{"compound": "Pb6As2PI3", "space_group": "C2/m, monoclinic", "method": "r2SCAN+rVV10", "atomic volume [Å³ per atom]": 32.1}
{"compound": "CaMgIr", "space_group": "P-62m, hexagonal", "method": "r2SCAN meta-GGA", "atomic volume [Å³ per atom]": 20.6}
{"compound": "Y3CuAl4", "space_group": "Pmmn, orthorhombic", "method": "r2SCAN meta-GGA", "atomic volume [Å³ per atom]": 22.0}
{"compound": "C12H8CdN8", "space_group": "C2/c", "method": "r2SCAN+rVV10", "atomic volume [Å³ per atom]": 10.4}
{"compound": "Rb2RuF8", "space_group": "C2/m, monoclinic", "method": "r2SCAN meta-GGA", "atomic volume [Å³ per atom]": 20.1}
{"compound": "Na8Sb2Po", "space_group": "Immm", "method": "r2SCAN+rVV10", "atomic volume [Å³ per atom]": 28.0}
{"compound": "Pd2PtBi6", "space_group": "P-31m, trigonal", "method": "r2SCAN+rVV10", "atomic volume [Å³ per atom]": 26.6}
{"compound": "GaGeSe3", "space_group": "P-31m, trigonal", "method": "r2SCAN+rVV10", "atomic volume [Å³ per atom]": 23.8}
{"compound": "PdAu6Al", "space_group": "Amm2, orthorhombic", "method": "r2SCAN meta-GGA", "atomic volume [Å³ per atom]": 16.8}
{"compound": "MgMn3Se4", "space_group": "Pmn21, orthorhombic", "method": "r2SCAN+rVV10", "atomic volume [Å³ per atom]": 25.1}
{"compound": "C8H7F3O", "space_group": "P212121", "method": "r2SCAN+rVV10", "atomic volume [Å³ per atom]": 9.8}
{"compound": "Na4MnPu3S8", "space_group": "R-3m", "method": "r2SCAN meta-GGA", "atomic volume [Å³ per atom]": 22.6}